| formula | space group | case | functional | result |
|---|---|---|---|---|
| GaNb3C | Cmcm | (010)-oriented surface, Ga-terminated, with 2 Nb beneath | r2SCAN | Ga surface-atom displacement along the outward normal, referenced to the slab center -0.01 angstrom |
| Ta2Co | I4/mcm | (211) surface, ending in Co over Ta | r2SCAN | Co surface-atom displacement along the outward normal, referenced to the slab center -0.05 angstrom |
| LuNaP2S6 | P-1 | (011)-oriented surface, S-terminated, with Na beneath | r2SCAN | S surface-atom displacement along the outward normal, referenced to the slab center -0.11 angstrom |
| BiS2 | C2/m | (311)-oriented surface, S-terminated, with S and Bi beneath | r²SCAN+rVV10 | S surface-atom displacement along the outward normal, referenced to the slab center 0.02 angstrom |